Computed values

Crystal  Symmetry  Case  Theory  Remark  Maximum zone-center phonon frequency (no LO-TO splitting) [cm-1]
Sn2CSi5  Cmm2, orthorhombic  -  DFT (PBEsol)  without LO-TO splitting  571
Sn2OH2  C2/m  -  rVV10  without LO-TO splitting  1227
ZnHgSe2  P3m1, trigonal  on the lattice of HgZnS2  Stillinger-Weber (force field)  without LO-TO splitting  360
TiGe2 (titanium digermanide)  I4/mmm, tetragonal  -  DFT (PBEsol)  without LO-TO splitting  201
NiMgO2  I41/amd, tetragonal  -  MACE-MPA-0 (machine-learned potential)  not the ground state; without LO-TO splitting  420
Ti2ZrHfS8  P3m1, trigonal  -  r2SCAN+rVV10  without LO-TO splitting  377
Al3InSbAs3  P3m1, trigonal  -  r2SCAN meta-GGA  without LO-TO splitting  375
GaRuMg  I4mm, tetragonal  -  HISS  without LO-TO splitting  335